Simulation summary

* tetragonal Ag1 Au3 Cd3 Co1 in P4mm, -2.4% uniaxial strain parallel to [001]: PET-OMat-S (machine-learned potential) volume per atom 18.1 Å3/atom
* monoclinic Hf1 N4 Si2 in Cc, -3.6% uniaxial strain parallel to [100]: PET-OMAD-S (machine-learned potential) volume per atom 10.4 Å3/atom